{"compound": "reaction of HF2⁻ with SiF3-CF3 in water that breaks the Si-C bond (cluster model of an as-made or post-plasma low-k film)", "system": "3 additional explicit water molecules, 1 M etchant, associative mechanism", "method": "LC-ωPBE-D3(BJ)/SMD//B3LYP-D4", "remark": "this method missed its lab check; no saddle was found, so a constrained structure stands in for it", "Gibbs energy of the first transition state relative to the separated reactants (Si-F forms, 25 °C) [kJ/mol]": 32.0}
{"compound": "H2O2-mediated cleavage of the Ti–N bond in aqueous solution (O–O bond preserved, oxidised titanium nitride surface modelled as a Ti(OH)3-NH2 cluster)", "system": "3 additional explicit water molecules, 1 M etchant, pathway in which the metal first binds the incoming group", "method": "ωB97M-V/C-PCM//B3LYP-D4", "remark": "this method missed its lab check; no saddle was found, so a constrained structure stands in for it; includes the metal's uptake of water; the metal may hold too few waters", "Gibbs energy of the first transition state relative to the separated reactants (Ti-O forms, 25 °C) [kJ/mol]": -5.4}